Q: What does PBEsol ΔSCF on r²SCAN+rVV10 geometries give for a C atom (in C10H16, which has no bond to the surface; bonded to H and 3 C) of reacted Sr(C5Me5)2 (split into C10H15Sr (on O) and C10H16 (with H from the slab, with no bond to the surface)) on OH-terminated α-cristobalite SiO2(101) bearing 4.9 single Si–OH groups per square nanometer (0.61 nm⁻² coverage) (remark: not checked against measurements; other products may be lower)?
A: The core-level C 1s binding-energy shift (relative to C bonded to 3 C and Sr in gaseous Sr(C5Me5)2) is 1.17 eV.